Calculated properties

crystal; case; theory; remark; transition level above valence band of amorphous In3GaZn2O8 (+6/0) [eV]
O-deficient site (V_O) with added S close to the a-HfO2/a-In3GaZn2O8 interface; 0.5 Å from interface 1 on the amorphous In3GaZn2O8 side; TASK; "one site in one model; the glass itself may hold the carrier; includes a wider rearrangement of the stack; the same calculation in HSE06 missed its lab check"; 0.67